Computed values

[DFT (PBEsol)] Cu substituting for Si at the (211) twin boundary in C11b WSi₂, one impurity atom per 0.85 nm² (remark: not checked against measurements): minimum segregation energy over all sites, relative to a substitutional site in bulk WSi₂ (negative if bound) = -0.58 eV